Computed values

| Compound | Symmetry | System | Theory | Remark | Surface energy γ [J/m²] | experiment |
|---|---|---|---|---|---|---|
| tetragonal Ir3HfSc2 (101) | P4/mmm | 11.9 Å slab | LDA | doubtful: it includes the strain energy of another functional's geometry | 2.72 | - |
| LaYAgAl | P4mm | (110) surface, 10.1 Å film | r2SCAN+SOC | - | 1.00 | - |
| tetragonal FeCo2 (101) | I4/mcm | 8.6 Å slab | r2SCAN+rVV10 | doubtful: it includes the strain energy of another functional's geometry | 1.53 | - |
| trigonal W5Ta4 (10-10) | P-3m1 | 15.7 Å slab | PBEsol | - | 3.63 | - |
| CoSn4 | P4/nbm | (100) surface, 9.3 Å film | HSE06 | doubtful: it includes the strain energy of another functional's geometry | 0.90 | - |
| tetragonal Ir5WV4 (110) | P4/mmm | 7.7 Å slab | HSE06 | doubtful: it includes the strain energy of another functional's geometry | 3.46 | - |
| tetragonal Al3Ag (100) | P4/nmm | 5.7 Å slab | PBEsol | - | 0.92 | - |
| ScSbO4 | P21/c | (001) surface, 10.5 Å film | LDA | doubtful: it includes the strain energy of another functional's geometry | 1.64 | - |
| monoclinic Nb5Ta6 (100) | C2/m | 17.6 Å slab | SevenNet-0 (machine-learned potential) | - | 2.64 | - |
| Y2Te3 | Fddd | (010) surface, 12.1 Å film | r2SCAN | - | 0.39 | - |
| hexagonal cobalt monosulfide (10-10) | - | 11.4 Å slab | HSE06 | doubtful: it includes the strain energy of another functional's geometry | 0.60 | - |
| orthorhombic Ga2Zn2Hf (001) | Cmcm | 7.7 Å slab | optPBE-vdW | doubtful: it includes the strain energy of another functional's geometry | 1.48 | - |
| bct tin (001) | I4/mmm | 21.9 Å slab | r2SCAN | - | 0.28 | Sn (I41/amd): mean surface energy 0.69 J/m² |
| trigonal ordered Cd0.25Zn0.75Se0.75Te0.25 (11-20) | P3m1 | 8.2 Å slab | PET-OMat-S (machine-learned potential) | - | 0.12 | - |
| Al5P2As2Sb | Cm | (010) surface, 6.0 Å film | WC | doubtful: it includes the strain energy of another functional's geometry | 0.88 | - |
| rhombohedral PdSrF6 (11-20) | R-3m | 7.3 Å slab | SevenNet-l3i5 (machine-learned potential) | - | 0.13 | - |
| tetragonal WLiRbO4 (100) | I-4 | 14.4 Å slab | PBEsol | - | 0.28 | - |
| tetragonal Al2MnCr (110) | P4mm | 8.2 Å slab | optB86b-vdW | doubtful: it includes the strain energy of another functional's geometry | 2.04 | - |
| Mg2STe | I-42d | (110) surface, 10.7 Å film | TPSS | doubtful: it includes the strain energy of another functional's geometry | 0.43 | - |
| hexagonal PtFe3 (0001) | P6_3/mmc | 10.6 Å slab | SevenNet-0 (machine-learned potential) | - | 1.42 | - |
| Y3PdIn2Al3 | P-62m | (10-10) surface, 6.2 Å film | HISS | doubtful: it includes the strain energy of another functional's geometry | 1.35 | - |
| TiNb2Si2 | P4/mbm | (100) surface, 10.0 Å film | vdW-DF2 | doubtful: it includes the strain energy of another functional's geometry | 2.28 | - |
| rhombohedral Ag6Au8Pt (10-11) | R-3 | 11.7 Å slab | EAM (force field) | - | 1.02 | - |
| hexagonal GaLa6Sb2 (10-10) | P-62m | 22.1 Å slab | r2SCAN+D3(BJ)-ATM+SOC | doubtful: it includes the strain energy of another functional's geometry | 0.91 | - |
| CaIr2O6 | P-31m | (10-11) surface, 9.9 Å film | PET-OMat-S (machine-learned potential) | - | 0.81 | - |
| Pb4O2SBr2 | C2/m | (010) surface, 8.1 Å film | mBEEF | doubtful: it includes the strain energy of another functional's geometry | 0.29 | - |
| CoGaGe | P4/nmm | (001) surface, 10.9 Å film | PBEsol | - | 1.47 | - |
| cubic GaCoRuGe (110) | F-43m | 6.2 Å slab | PBEsol | - | 1.44 | - |
| GaAl2N3 | I-4m2 | (100) surface, 9.4 Å film | SevenNet-l3i5 (machine-learned potential) | - | 2.06 | - |
| tetragonal Sn6Ru4Ce (001) | I-42m | 14.6 Å slab | HISS | doubtful: it includes the strain energy of another functional's geometry | 1.70 | - |
| Sc4ZrAg5 | P4/mmm | (101) surface, 9.9 Å film | r2SCAN | - | 1.49 | - |
| monoclinic SnZrO4 (001) | C2/c | 7.6 Å slab | HSE06 | - | 1.14 | - |